Simulation summary

With r²SCAN, we obtain for Ruddlesden–Popper Co2La3O7 (remark: doubtful: the run may have ended in a false, metastable or unconverged electronic or spin state) a net magnetic moment of 0.22 μB/atom.
Calculations on FeBi2O6 (Pnnm) with GGA-PBEsol yield a net magnetic moment of 0.21 μB/atom.
Calculations on the Fe-Pd compound Fe7Pd (Pmmm) with r²SCAN yield a net magnetic moment of 2.47 μB/atom.
Calculations on Co4Y2Si3P (P4mm) (uniaxially strained by +2% along [110]) with r²SCAN yield a net magnetic moment of 0.18 μB/atom.
With PBEsol+SOC, we obtain for the Mn-Pd compound MnPd2 (Fmmm) a net magnetic moment of 0.00 μB/atom.
In the lab, unstrained FeCo (Pm-3m) shows a saturation moment per atom of 2.4 μB (nearly complete atomic order). Calculations on B2 FeCo (+1.6% [001] uniaxial strain, lateral dimensions fixed) with HSE12s yield a net magnetic moment of 2.50 μB/atom.
Calculations on the Mn-Pd compound MnPd8 (I4/mmm) (-1.5% (110) biaxial strain) with GGA-PBEsol yield a net magnetic moment of 0.57 μB/atom.
Calculations on IrK2Cl2Br4 (I4/mmm) with r²SCAN yield a net magnetic moment of 0.11 μB/atom.
Calculations on Mn2Au3 (I4/mmm) (+2% biaxial strain in the (001) plane) with rSCAN yield a net magnetic moment of 1.71 μB/atom.
With PBEsol+SOC, we obtain for NpRh2Ge2 (neptunium rhodium germanide) (I4/mmm) (uniaxially strained by +3% along [001]) a net magnetic moment of 0.72 μB/atom.
With LDA, we obtain for the Ta-Co compound TaCo (Pm-3m) (-2% (001) biaxial strain) (remark: not the ground state) a net magnetic moment of 0.00 μB/atom.
Calculations on Ba4NiAgO8 (barium nickel silver oxide) (Cmmm) (uniaxially strained by +2% along [100]) with HSE yield a net magnetic moment of 0.02 μB/atom.
With r²SCAN, we obtain for MnB4 (manganese tetraboride) (Pnnm) (+3% biaxial strain parallel to (100), zero out-of-plane strain) a net magnetic moment of 0.15 μB/atom.
With r2SCAN+rVV10, we obtain for Fe6SiC2F6 (P-31m) a net magnetic moment of 1.32 μB/atom.
With r²SCAN, we obtain for V5Ge3 (P63/mcm) (remark: doubtful) a net magnetic moment of 0.29 μB/atom.
With WC, we obtain for CaCoAgSi2 (I-4m2) (on the lattice of CaCoCuSi2) a net magnetic moment of 0.09 μB/atom.
Calculations on Fe2Cr3S8 (iron chromium sulfide) (R3m) with GGA-PBEsol (remark: doubtful) yield a net magnetic moment of 0.16 μB/atom.
With GGA-PBEsol, we obtain for the Co-Ag-Au compound CoAgAu5 (R3m) (spins antiparallel between neighbouring (11-20) planes) a net magnetic moment of 0.00 μB/atom.
Calculations on Ag2CrS2F (P-3m1) (spins parallel) with HSE yield a net magnetic moment of 0.50 μB/atom.
Calculations on Cu4O3 (copper oxide) (I4_1/amd) (-0.8% (110) biaxial strain) with r²SCAN yield a net magnetic moment of 0.28 μB/atom.
With HSE, we obtain for MnCo2Al4 (R-3m) a net magnetic moment of 0.51 μB/atom.
With HISS, we obtain for the Pd-Pt-Ni compound Pd3PtNi6 (Pm) (ordered, space group Pm, 18% unlike pairs) a net magnetic moment of 0.75 μB/atom.
With r²SCAN, we obtain for Fe5Ge2 (iron germanide) (Ibam) (-1% (001) biaxial strain) (remark: doubtful: it relaxed to a cell whose proportions differ from the given one's by over 8%) a net magnetic moment of 1.83 μB/atom.
With GGA-PBEsol, we obtain for the Ta-Mo-Co-Al compound TaMoCo4Al2 (P4/mmm) a net magnetic moment of 0.55 μB/atom.